Calculated properties

optB88-vdW//rev-vdW-DF2 gives adsorbed NiI<sub>2</sub> on Si-terminated NiSi<sub>2</sub>(111) (remark: the same calculation in rev-vdW-DF2 missed its lab check on binding energies) a Gibbs free energy change on adsorption (harmonic) at 200 °C and 10 Pa of -2.21 eV, a Gibbs free energy change on adsorption (harmonic) at 300 °C and 10 Pa of -1.94 eV and a Gibbs free energy change on adsorption (harmonic) at 400 °C and 10 Pa of -1.67 eV.